1. amorphous phase of InGaZnO4 (270 K/ps quench), In atom (bonded to 6 O; to 5 O without the defect; 3.51 Å from the defect) at interstitial H (charge -1; as a hydroxyl; nearest metals Zn at 2.2 Å, Zn at 2.3 Å, In at 2.5 Å, In at 2.6 Å and In at 2.7 Å): LAK on r²SCAN geometries (remark: such values missed their lab check, which had only other elements; a learned potential made the glass; metals trap two of the electrons, and in HSE06 such forms are almost never as stable as charge +1; includes a lasting rearrangement of the glass) indium-115 quadrupolar coupling C_Q 159 MHz